Calculated properties

Pm-3m YAg(100) on Cmc21 Mg2PN3(100) / r²SCAN+rVV10 (remark: this method failed a lab check: work of separation) / interface separation energy: 2.18 J/m²
Lu3Si5/Si(111) stack, with segregated Sb / r²SCAN with HSE06 band edges (remark: this method failed its lab check) / Schottky barrier to the conduction band: 0.04 eV / Schottky barrier to the valence band: 1.08 eV
Na(110) on top of Ti2N(111) (anti-rutile structure) / r²SCAN+rVV10 / work of interfacial separation per unit area: 0.99 J/m² / W_adh (upper limit 2 × metal surface energy): 0.53 J/m² / Young contact angle θ_Y: 0 deg / film–substrate separation: 2.63 Å
Rh(111) on Y2Si2O7(111) (thortveitite structure) / r²SCAN+rVV10 / film–substrate separation: 2.09 Å
Hg0.3125Mg0.6875Se/MgSe heterojunction, coherently strained to (001)-oriented InP / HSE06 with spin–orbit coupling / conduction band offset (MgSe relative to Hg0.3125Mg0.6875Se): 1.011 eV / valence band offset (Hg0.3125Mg0.6875Se relative to MgSe): 0.619 eV / calculated band gap E_g of Hg0.3125Mg0.6875Se: 1.894 eV / calculated band gap E_g of MgSe: 3.524 eV
In0.1875Al0.625Ga0.1875Sb/GaSb heterojunction, coherently strained to (001)-oriented GaSb / HSE06 with spin–orbit coupling / conduction band offset (GaSb relative to In0.1875Al0.625Ga0.1875Sb): -0.425 eV / valence band offset (In0.1875Al0.625Ga0.1875Sb relative to GaSb): -0.210 eV / calculated band gap E_g of In0.1875Al0.625Ga0.1875Sb: 1.224 eV / calculated band gap E_g of GaSb: 0.589 eV
NbTe4(110) (P4/mcc)/CuAlTe2(103) (I-42d) interface / r²SCAN+rVV10 / shortest nearest-neighbour distance across the interface: 2.62 Å / dipole-induced potential shift at the interface: -0.83 eV
Rh(111) on CaMoO4(112) (scheelite structure) / r²SCAN+rVV10 with HSE06 band edges / Schottky barrier to the conduction band: 1.00 eV
TiN(100) (Fm-3m)/CaCd2Sb2(10-11) (P-3m1) interface / r²SCAN+rVV10 (remark: this method failed a lab check: work of separation) / interface separation energy: 0.65 J/m²
KNiF3(100) (Pm-3m)/BaTiO3(100) (Amm2) junction / r²SCAN+rVV10 with HSE06 band edges / valence band offset (KNiF3 relative to BaTiO3): -1.91 eV / conduction band offset (KNiF3 relative to BaTiO3): 0.82 eV
CoSb on 6H-SiC(000-1) / r²SCAN with HSE06 band edges (remark: this method failed its lab check) / Schottky barrier to the conduction band: 1.31 eV / Schottky barrier to the valence band: 1.60 eV
Tl on 3C-SiC(110) / r²SCAN / specific interfacial energy: 2.56 J/m²